When the F(S) defect in Ag2BeGeS4 (#82) is calculated with r²SCAN with HSE06 band edges, the 0–0 transition energy for electron capture starting from charge state 0 is 1.47 eV, the relaxation energy for electron capture in charge state 0 is 0.79 eV, the mean phonon energy E_ph for capture of an electron by the 0 charge state is 32 meV, the classical electron capture barrier for charge state 0 is 0.15 eV, the emission peak energy for radiative electron capture in charge state 0 is 0.68 eV and the full width at half maximum of the emission band at 300 K for electron capture at charge 0 is 0.50 eV.
We ran r²SCAN with HSE06 band edges on O vacancy in Fr2ZrW3O12 (C2) (site 4c at 0.13 0.69 0.69) (remark: further charges may be stable) and found that its ZPL energy for hole capture by the +1 charge state is 3.51 eV, its lattice reorganization energy λ (h⁺ capture, initial q = +1) is 0.94 eV, its ⟨ħω⟩ (h⁺ capture, initial q = +1) is 81 meV, its S (Huang–Rhys, lower bound) for h⁺ capture at q = +1 is 11.6, its ΔE_b (classical, nonradiative hole capture, q = +1) is 1.75 eV and its free-to-bound emission peak (radiative hole capture, initial q = +1) is 2.57 eV.